HSE06 on r²SCAN geometries run on c-BN:Si (F-43m) with Si_B on 3.12% of B sites, 2.7×10²¹ cm⁻³, periodically doped with neutral impurities, r2SCAN cell parameters from before doping, excluding SOC (remark: not checked against measurements) finished: number of delocalised electrons contributed per dopant = 1, calculated forbidden energy gap of the dopant-free host = 5.785 eV